First-principles data

Task: estimate the harmonic transition-state theory on optB88-vdW//rev-vdW-DF2 result for the reaction AlH3(N(CH3)3)* → AlH3* + N(CH3)3* on Al/Ni-terminated NiAl(110) precovered with 3.0 (EtCp) per nm² (1.64 nm² cell) (remark: the same calculation in rev-vdW-DF2 missed its lab check on clean surfaces' barriers; the layer rearranges into a higher form than its reference, and a lower one may exist; any barrier to entering the layer is left out; only an estimate, as no saddle converged; may be too fast, as any rise to the separated fragments isn't counted).
Answer: log10 of the reaction probability per collision from the gas (300 °C, if the layer doesn't block it) -3.2

Task: estimate the harmonic transition-state theory on optB88-vdW//rev-vdW-DF2 result for the reaction Ru(C6H6)(chd)* → Ru(cyclo[CCHCHCHCHCH])(chd)* + H* on Al-terminated RuAl(100) precovered with 1.9 CH3CH(CH2)CH3 per nm² (1.61 nm² cell, chd: 1,3-cyclohexadiene) (remark: the same calculation in rev-vdW-DF2 missed its lab check on clean surfaces' barriers; the barrier may be too low, as DFT didn't follow the whole path; any barrier to entering the layer is left out; may be too fast, as any rise to the separated fragments isn't counted).
Answer: log10 of the reaction probability per collision from the gas (300 °C, if the layer doesn't block it) -0.5

Q: What does harmonic transition-state theory on r2SCAN+rVV10//rev-vdW-DF2 give for the loss of one Cl atom from adsorbed MoO$_{2}$Cl$_{2}$ to the Mo(110) surface, leaving MoO$_{2}$Cl* and Cl*, at a CO precoverage of 7.1 per nm² (1.12 nm² cell) (remark: the same calculation in rev-vdW-DF2 missed its lab check on clean surfaces' barriers; may be too fast, as any rise to the separated fragments isn't counted)?
A: The log10 of the reaction probability per collision from the gas (300 °C, if the layer doesn't block it) is 0.0.

Q: What does harmonic transition-state theory on RPBE//rev-vdW-DF2 give for AlI$_{3}$* → AlI$_{2}$* + I* on Br-precovered, Al-terminated Al$_{3}$Ti(110) (8.6 Br/nm²) (1.4 nm² cell) (remark: the layer has a lower arrangement that the search missed; the surface itself rearranges; counts from the reactant's rearranged layer; the top may be too high, as its layer is in a higher form than the reactant's; may include a further rebuilding of the surface; may be too fast, as any rise to the separated fragments isn't counted)?
A: The log10 of the reaction probability per collision from the gas (300 °C, if the layer doesn't block it) is -23.1.

Task: estimate the harmonic transition-state theory on optB88-vdW//rev-vdW-DF2 result for the reaction Ni(CH2CHCH2)(Cp)* → Ni(CH2CCH2)(Cp)* + H* on Ni-terminated δ-Ni2Si(100) (axes b < a < c) precovered with 4.8 I per nm² (1.05 nm² cell) (remark: the same calculation in rev-vdW-DF2 missed its lab check on clean surfaces' barriers; the barrier may be too high, as the path starts above the reactants' lowest state; the layer rearranges into a higher form than its reference, and a lower one may exist; a lower path may have been missed; any barrier to entering the layer is left out; may be too fast, as any rise to the separated fragments isn't counted).
Answer: log10 of the reaction probability per collision from the gas (300 °C, if the layer doesn't block it) -5.6

Task: estimate the harmonic transition-state theory on optB88-vdW//rev-vdW-DF2 result for the decomposition of surface-bound RuOF4 to surface-bound RuF4 and O on Ru(0001) with 23.6 coadsorbed B atoms per nm² (lateral cell area: 1.02 nm²) (remark: the same calculation in rev-vdW-DF2 missed its lab check on clean surfaces' barriers; the layer has a lower arrangement that the search missed; the surface itself rearranges; the layer rearranges into a higher form than its reference, and a lower one may exist; the search may have missed a lower arrangement of the layer; may be too fast, as any rise to the separated fragments isn't counted; further bonds break past the saddle).
Answer: log10 of the reaction probability per collision from the gas (300 °C) 0.0

Task: estimate the harmonic transition-state theory on rev-vdW-DF2 result for the splitting of surface-bound O$_{3}$ into surface-bound O$_{2}$ and one oxygen adatom on rhodium (211) precovered with methylcyclopentadienyl at an areal density of 1.7 nm⁻² (1.78 nm² cell) (remark: this method missed its lab check on clean surfaces' barriers; the layer has a lower arrangement that the search missed; no saddle was found on the path).
Answer: log10 of the reaction probability per collision from the gas (300 °C, if the layer doesn't block it) 0.0

Task: estimate the harmonic transition-state theory on r2SCAN+rVV10//rev-vdW-DF2 result for dissociation of adsorbed SiF$_{4}$ into SiF$_{3}$* and F* on the Ru/Si-terminated (110) surface of CsCl-type RuSi at a F precoverage of 12.3 nm⁻² (0.97 nm² cell) (remark: the same calculation in rev-vdW-DF2 missed its lab check on clean surfaces' barriers; the layer has a lower arrangement that the search missed; the surface itself rearranges; counts from the reactant's rearranged layer; may include a further rebuilding of the surface).
Answer: log10 of the reaction probability per collision from the gas (300 °C, if the layer doesn't block it) -17.3

Task: estimate the harmonic transition-state theory on optB88-vdW//rev-vdW-DF2 result for the MoF$_{5}$–F bond-breaking step MoF$_{6}$* → MoF$_{5}$* + F* on Si-terminated Mo$_{3}$Si(110) with 5.9 CH$_{3}$ nm⁻² preadsorbed (1.35 nm² cell) (remark: the same calculation in rev-vdW-DF2 missed its lab check on clean surfaces' barriers; the layer rearranges into a higher form than its reference, and a lower one may exist; any barrier to entering the layer is left out; DFT didn't follow the whole path; may be too fast, as any rise to the separated fragments isn't counted).
Answer: log10 of the reaction probability per collision from the gas (300 °C, if the layer doesn't block it) 0.0

Task: estimate the harmonic transition-state theory on RPBE//rev-vdW-DF2 result for the reaction Co(CH$_{2}$CHCH$_{2}$)(CO)$_{3}$* → Co(CH$_{2}$CHCH$_{2}$)(CO)$_{2}$* + CO* on Co/Si-terminated CoSi(100) precovered with 2.6 CH$_{2}$CHCH$_{2}$ per nm² (1.56 nm² cell) (remark: the barrier may be too high, as the path starts above the reactants' lowest state; any barrier to entering the layer is left out; may be too fast, as any rise to the separated fragments isn't counted).
Answer: log10 of the reaction probability per collision from the gas (300 °C, if the layer doesn't block it) -23.6

Q: What does harmonic transition-state theory on RPBE//rev-vdW-DF2 give for the dissociation of adsorbed BH$_{3}$ into adsorbed BH$_{2}$ and H on F-precovered Ir(211) (14.6 F atoms per nm²) (1.09 nm² cell) (remark: the layer has a lower arrangement that the search missed; the barrier may be far too high, as the path may not begin at the reactant's lowest pose; the saddle has no imaginary mode on a rigid slab; the layer rearranges into a higher form than its reference, and a lower one may exist; any barrier to entering the layer is left out; the saddle is mainly another motion than the bond's breaking)?
A: The log10 of the reaction probability per collision from the gas (300 °C, if the layer doesn't block it) is -0.7.

Q: What does harmonic transition-state theory on optB88-vdW//rev-vdW-DF2 give for the reaction HI* → H* + I* on Al-terminated γ-TiAl(110) precovered with 7.3 I per nm² (1.37 nm² cell) (remark: the same calculation in rev-vdW-DF2 missed its lab check on clean surfaces' barriers; the layer has a lower arrangement that the search missed; the surface itself rearranges; counts from the reactant's rearranged layer; the search may have missed a lower arrangement of the layer; may include a further rebuilding of the surface)?
A: The log10 of the reaction probability per collision from the gas (300 °C, if the layer doesn't block it) is -2.7.

Q: What does harmonic transition-state theory on rev-vdW-DF2 give for the reaction MoO2Cl2* → MoOCl2* + O* on Si-terminated tetragonal MoSi2(112) precovered with 7.3 H per nm² (1.24 nm² cell) (remark: this method missed its lab check on clean surfaces' barriers; the surface itself rearranges; the layer rearranges into a higher form than its reference, and a lower one may exist; may be too fast, as any rise to the separated fragments isn't counted)?
A: The log10 of the reaction probability per collision from the gas (300 °C, if the layer doesn't block it) is 0.0.

Q: What does harmonic transition-state theory on rev-vdW-DF2 give for the reaction SiH3N(CH3)2* → N(CH3)2* + SiH3* on Si-terminated MnP-type RhSi(011) (axes b < a < c) precovered with 3.8 CH2CHCH2 per nm² (1.58 nm² cell) (remark: this method missed its lab check on clean surfaces' barriers; the layer has a lower arrangement that the search missed; the layer rearranges into a higher form than its reference, and a lower one may exist; any barrier to entering the layer is left out; only an estimate, as no saddle converged; may be too fast, as any rise to the separated fragments isn't counted)?
A: The log10 of the reaction probability per collision from the gas (300 °C, if the layer doesn't block it) is -1.8.

Q: What does harmonic transition-state theory on rev-vdW-DF2 give for the reaction Pt(CH3)3(Cp)* → Pt(cyclo[CCHCHCHCH])(CH3)3* + H* on Si-terminated PtSi(011) (axes b < a < c) precovered with 2.5 H per nm² (1.58 nm² cell) (remark: this method missed its lab check on clean surfaces' barriers; any barrier to entering the layer is left out; may be too fast, as any rise to the separated fragments isn't counted)?
A: The log10 of the reaction probability per collision from the gas (300 °C, if the layer doesn't block it) is -3.2.

Q: What does harmonic transition-state theory on rev-vdW-DF2 give for Si$_{3}$H$_{8}$* → SiH$_{3}$SiH$_{2}$SiH$_{2}$* + H* on Cl-precovered, Si-terminated TaSi$_{2}$(10$\bar{1}$2) (9.2 Cl/nm²) (1.53 nm² cell) (remark: this method missed its lab check on clean surfaces' barriers; the layer has a lower arrangement that the search missed; the surface itself rearranges; the layer rearranges into a higher form than its reference, and a lower one may exist; may include a further rebuilding of the surface; the layer is metastable; getting through the layer probably has a higher barrier)?
A: The log10 of the reaction probability per collision from the gas (300 °C, if the layer doesn't block it) is -10.5.

Task: estimate the harmonic transition-state theory on RPBE//rev-vdW-DF2 result for the reaction Si3H8* → SiH3SiH2* + SiH3* on Si-terminated CoSi2(111) precovered with 3.4 (EtCp) per nm² (1.49 nm² cell) (remark: the layer has a lower arrangement that the search missed; only an estimate, as no saddle converged).
Answer: log10 of the reaction probability per collision from the gas (300 °C, if the layer doesn't block it) -34.8

Task: estimate the harmonic transition-state theory on r2SCAN+rVV10//rev-vdW-DF2 result for the reaction Ti(CH3)2Cp2* → Ti(CH3)Cp2* + CH3* on Si-terminated C54-TiSi2(111) precovered with 17.6 Ti per nm² (1.82 nm² cell) (remark: the same calculation in rev-vdW-DF2 missed its lab check on clean surfaces' barriers; the program warned about an electronic state; a lower path, on which other bonds change too, may exist; only an estimate, as no saddle converged; may be too fast, as any rise to the separated fragments isn't counted).
Answer: log10 of the reaction probability per collision from the gas (300 °C) 0.0

Task: estimate the harmonic transition-state theory on RPBE//rev-vdW-DF2 result for the reaction Sc(Me-amd)Cp2* → Sc(Me-amd)(Cp)* + (Cp)* on Al/Sc-terminated Al3Sc(111) precovered with 2.0 (Cp) per nm² (2.03 nm² cell, Me-amd: N,N'-dimethylacetamidinate) (remark: the path may rise further; any barrier to entering the layer is left out; only an estimate, as no saddle converged; may be too fast, as any rise to the separated fragments isn't counted).
Answer: log10 of the reaction probability per collision from the gas (300 °C, if the layer doesn't block it) -23.2

Q: What does harmonic transition-state theory on optB88-vdW//rev-vdW-DF2 give for the SiHCl$_{2}$–H bond-breaking step SiH$_{2}$Cl$_{2}$* → SiHCl$_{2}$* + H* on Si-terminated NiSi$_{2}$(111) with 1.7 PF$_{3}$ nm⁻² preadsorbed (1.15 nm² cell) (remark: the same calculation in rev-vdW-DF2 missed its lab check on clean surfaces' barriers)?
A: The log10 of the reaction probability per collision from the gas (300 °C, if the layer doesn't block it) is -3.1.

Q: What does harmonic transition-state theory on optB88-vdW//rev-vdW-DF2 give for the reaction Ni(CH2CHCH2)(Cp)* → Ni(CH2CHCH2)* + (Cp)* on Ni/Si-terminated NiSi(111) precovered with 3.5 CH3 per nm² (1.16 nm² cell) (remark: the same calculation in rev-vdW-DF2 missed its lab check on clean surfaces' barriers; the barrier may be far too high, as the path may not begin at the reactant's lowest pose; the layer rearranges into a higher form than its reference, and a lower one may exist; may be too fast, as any rise to the separated fragments isn't counted)?
A: The log10 of the reaction probability per collision from the gas (300 °C, if the layer doesn't block it) is -1.4.

Task: estimate the harmonic transition-state theory on r2SCAN+rVV10//rev-vdW-DF2 result for Si$_{3}$H$_{8}$* → SiH$_{3}$SiH$_{2}$SiH$_{2}$* + H* on I-precovered, Si-terminated NbSi$_{2}$(10$\bar{1}$2) (5.2 I/nm²) (1.53 nm² cell) (remark: the same calculation in rev-vdW-DF2 missed its lab check on clean surfaces' barriers; the surface itself rearranges; the layer rearranges into a higher form than its reference, and a lower one may exist; any barrier to entering the layer is left out; no saddle, as the path falls straight to the products).
Answer: log10 of the reaction probability per collision from the gas (300 °C, if the layer doesn't block it) -1.2

Task: estimate the harmonic transition-state theory on RPBE//rev-vdW-DF2 result for the reaction AlCl3* → AlCl2* + Cl* on Al-terminated θ-CuAl2(001) precovered with 2.2 hfac per nm² (1.83 nm² cell, hfac: hexafluoroacetylacetonate) (remark: the surface itself rearranges; counts from the reactant's rearranged layer; the search may have missed a lower arrangement of the layer; may be too fast, as any rise to the separated fragments isn't counted).
Answer: log10 of the reaction probability per collision from the gas (300 °C, if the layer doesn't block it) -12.9

Task: estimate the harmonic transition-state theory on RPBE//rev-vdW-DF2 result for the decomposition of adsorbed HCN to adsorbed CH and adsorbed N on silicon-terminated tetragonal WSi$_{2}$(112) with 12.1 preadsorbed nitrogen atoms per square nanometer (1.24 nm² cell) (remark: the layer has a lower arrangement that the search missed; the barrier may be too high, as the path starts above the reactants' lowest state; the saddle has no imaginary mode on a rigid slab; the surface itself rearranges; counts from the reactant's rearranged layer; the top may be too high, as its layer is in a higher form than the reactant's; may include a further rebuilding of the surface; a lower path, on which other bonds change too, may exist; the barrier may be too low, as DFT didn't follow the whole path; any barrier to entering the layer is left out).
Answer: log10 of the reaction probability per collision from the gas (300 °C, if the layer doesn't block it) -11.2